Simulation summary

crystal & case & method & remark & result \\
\hline
organosilicate glass (SiCOH) with two methyl groups to three Si (modelled as Si27C18O45H54) & reaction Si-O + CH3OH → Si-OCH3 + H-O of one molecule with one Si-O bond, mean over 3 typical bonds & r2SCAN on r2SCAN+rVV10 geometries & barely checked against measurements; the glass is a bond-switching model; probably about 0.2 eV too low, to judge by coupled cluster on molecules & ETS (vs. free gas + empty glass) 1.64 eV; E_act with respect to the molecule's most favorable state next to the bond 1.83 eV \\
amorphous Al2O3 surface with an OH density of 7.2 nm⁻² & reaction O-H* + HfCpCl3 → O-Hf(C5H5)Cl2* + HCl (HfCpCl3 = trichloro(cyclopentadienyl)hafnium), 1.11 nm² cell & optB88-vdW//r2SCAN+rVV10 & r2SCAN+rVV10 missed its lab check on barriers; a higher saddle may lie on the way; a lower path may exist; one patch of a glass that a learned potential made; other bonds change too; the slab has a lower form & transition-state energy relative to the separated reactants -0.98 eV \\
methyl-functionalized amorphous SiO2 (model of SiOCH) with 2.8 Si-CH3/nm² and 1.4 OH/nm² & reaction O-[C4H12NSi]* + Ru(acac)3 → O-Ru(acac)2* + [C4H12NSi]acac (Ru(acac)3 = tris(acetylacetonato)ruthenium) at a full inhibitor layer of bis(dimethylamino)dimethylsilane (bound by SiMe2(NMe2)2 + H* → SiC4H12N* + C2H7N; 0.7 per nm²), 1.45 nm² cell & optB88-vdW//r2SCAN+rVV10 & not checked against measurements; a higher saddle may lie on the way; one patch of a glass that a learned potential made; the slab may have a lower form & transition-state energy relative to the separated reactants 2.21 eV \\
pristine Ru(0001) & reaction Ru(cymene)(chd) → Ru(cymene)* + chd* (Ru(cymene)(chd) = (1,3-cyclohexadiene)(p-cymene)ruthenium) at a full inhibitor layer of (dimethylamino)trimethylsilane (bound by SiMe3(NMe2) → SiC5H14N* + ½ H2; 1.9 per nm²), less one molecule per cell,, 1.57 nm² cell & rev-vdW-DF2//r2SCAN+rVV10 & not checked against measurements; a spectator ligand has slipped on or left its metal; an unconfirmed saddle & transition-state energy relative to the separated reactants -0.23 eV; transition-state energy relative to the adsorbed state 1.32 eV; ΔETS, inhibited minus uninhibited surface, each at its best site 1.97 eV \\